Computed values

- NaAgMgGeO4 [Pc, monoclinic]: DFT (r2SCAN) B0 88 GPa
- Y5Ru2Sb [I4/mcm, tetragonal]: DFT (r2SCAN) B0 65 GPa